DFT results

Task: estimate the BEEF-vdW result for body-centered cubic Li.
Answer: longitudinal speed of sound 6.25 km/s, transverse speed of sound 2.92 km/s and Debye temperature 328 K
In experiments on it, the longitudinal speed of sound is 6030 m/s, the transverse speed of sound is 2820 m/s (β (bcc, A2)) and the Debye temperature is 344 K (low-temperature value).

Q: What does PBE give for LaAuSb2 in P4/nmm, No. 129?
A: The longitudinal speed of sound is 3.34 km/s, the transverse speed of sound is 1.73 km/s and the Debye temperature is 192 K.

Q: What does revTPSS give for MgCu2 in Fd-3m, No. 227?
A: The longitudinal speed of sound is 5.26 km/s, the transverse speed of sound is 2.74 km/s and the Debye temperature is 378 K.
Experimentally, it has a Debye temperature of 336 K (C15, from elastic constants).